silver indium telluride (#33) by r2SCAN+rVV10 and r2SCAN => polaron effective mass mp* (holes) 0.41 m₀
CaAgAu4 (#216) by r2SCAN meta-GGA => EFG Vzz (Au) -28.7 ×10²¹ V/m², EFG asymmetry (Au) 0.00, abs(CQ) for Au 379 MHz, Au NQR frequency ν_NQR (highest line) 190 MHz
Fm-3m PbSe(100) on Fm-3m RbCl(100) by r2SCAN+rVV10 with HSE06 band edges (remark: this method missed its lab check) => conduction band step from RbCl to PbSe -3.10 eV
Cu3VTe3S (#160) by HSE06 + SOC => S_undoped(600 K) with DOS scattering 813 μV K⁻¹, S_undoped(900 K) with DOS scattering 530 μV K⁻¹
In5Ga (#65) by r2SCAN meta-GGA => E_hull 56 meV atom⁻¹
AuSi2As4 (#121), 197Au Mössbauer resonance by r2SCAN meta-GGA => Au quadrupole splitting -0.30 mm/s, EFG Vzz (Au) -2.87 ×10²¹ V/m², EFG asymmetry (Au) 0.00
HfZr5 (P6/mmm), neutral Hf vacancy, Hf-rich by r2SCAN meta-GGA (remark: ends as Zr on Hf's site beside a vacancy of Zr) => ΔM_net 0.0 μB
double perovskite Ba2MgMoO6, N replacing O (N_O), in the growth regime where the defect forms most readily by r2SCAN with HSE06 band edges (remark: further charges may be stable) => charge-state +3 formation energy (EF at the VB maximum) -1.54 eV, charge-state +2 formation energy (EF at the VB maximum) -0.83 eV
amorphous Ge8In5Te69Se18 by r2SCAN meta-GGA => dielectric constant κ (static) 25.957
La7Pd2Zn (#127) by r2SCAN meta-GGA => ρλ along the worst axis 37.3 ×10⁻¹⁶ Ω m²
La6CoIrIn2 (#139) by r2SCAN meta-GGA => EFG Vzz (Ir) 6.84 ×10²¹ V/m², EFG asymmetry (Ir) 0.00
LiPdCl4 (#14) by r2SCAN+rVV10 shifted to the HSE06 gap => direct contribution to the absorption coefficient at 589 nm 12 per μm
YCu2As2O4Te2 (#12) by r2SCAN meta-GGA => luminous transmittance T_lum for a 10 nm thin film 58 %
La2Ni3RuAs4 (#115) by r2SCAN + SOC => orbital moment μL of Ru for spins parallel to the c axis 0.010 μB, orbital moment μL of Ru for spins parallel to the a axis 0.004 μB
AgSbF6(110) deposited on CsPbF3(110) by r2SCAN+rVV10 with HSE06 band edges (remark: this method missed its lab check) => conduction band step from CsPbF3 to AgSbF6 -2.06 eV
Mn3Ni2Pt3 (Immm) by r2SCAN + SOC => MCA constant 0.89 MJ/m³, E_MAE 0.20 meV per magnetic atom